First-principles data

Formula  Symmetry  Functional  Remark  Result
LuIn3  Pm-3m  rev-vdW-DF2  doubtful  density of states within about 0.2 eV of the Fermi energy 0.410 states/eV per atom
diamond-cubic Ge  Fd-3m  HSE06  -  theoretical minimum direct band gap 0.790 eV
ZrTaF6  Fm-3m  PBEsol  -  density of states within about 0.4 eV of the Fermi energy 0.734 states/eV per atom
Sr2BiTaO6  Amm2  PBEsol  -  cell parameter a 8.173 Å; b lattice parameter 6.168 Å; lattice parameter c 6.522 Å; mass density 6.679 g/cc; ⟨d_NN⟩ 2.085 Å; shortest center-to-vertex distance in the Bi coordination polyhedron 2.207 Å